Computed values

VRh3 (space group Pm-3m) / vdW-DF3-opt2 / density of electronic states g(E) within roughly 0.4 eV on either side of the Fermi level 0.771 states/eV per atom
ordered Sr₀.₅Ca₀.₅GeO₃ (space group P4/mmm, No. 123), 1 + 1 superlattice / AM05 (remark: doubtful) / directional harmonic mean hole mass ⟨1/mh*⟩⁻¹ 0.902 m_e
Cu₃FeSe₂S₂ (space group Cmm2, No. 35), 1 + 1 superlattice / LDA / mean atomic volume 18.2 Å^3/atom
ordered Hf₀.₅Zr₀.₅C (space group P6₃/mmc, No. 194) / r²SCAN / theoretical density 9.563 g/cc / nearest-neighbor distance averaged over all atoms 2.324 Å / a-axis lattice constant 3.306 Å / cell length c 10.78 Å / average bond length from C to its 6 closest atoms 2.337 Å
ordered Mg₀.₅Zn₀.₅SnSb₂ (space group I4̄, No. 82), 3 + 3 superlattice / HSE06 / calculated band-gap energy 0.67 eV
MnZnMo2O8 (space group P2), 1 + 1 superlattice / PBEsol / largest on-site spin moment 3.697 μ_B
Ag₄PtAu (space group P3̄m1, No. 164), 4 + 4 superlattice / SCAN+rVV10 (remark: doubtful: it includes the strain energy of another functional's geometry) / heat of formation -0.03 eV atom⁻¹
ordered Al₀.₅Ga₀.₅N (space group P3m1, No. 156), 2 + 2 superlattice / PBEsol / vt (polycrystal) 4.887 km s⁻¹ / Debye temperature from elastic constants 728.9 K
PbAt₂, two-dimensional (2D) nanosheet / rVV10 / conduction band minimum below the vacuum level 4.05 eV
CeSnO4 (space group P4/nmm), 2 + 2 superlattice / PBEsol / average electron effective mass 0.29 m_e
ordered Si₀.₅Ge₀.₅SSe (space group C2/m, No. 12), 1 + 1 superlattice / r²SCAN+D3(BJ) / average electron effective mass 0.81 m_e
Sc₄Hf₂TlIn (space group P4/mmm, No. 123), 2 + 2 superlattice / r²SCAN / mean atomic volume 22.9 Å^3/atom